Simulation summary

CdHgTe<sub>2</sub> in Pbcn was studied in r²SCAN+rVV10, where its hole mass (along b) equals 0.77 m_e, its hole mass (along a) equals 0.82 m_e and its hole mass (along c) equals 1.2 m_e.